DFT results

LDA run on GaAlB2N4 (Cm), -1% biaxial strain in the (100) plane finished: electron band mass = 0.62 m0
r2SCAN run on LiHV2O6 (R3) finished: electron band mass = 2.26 m0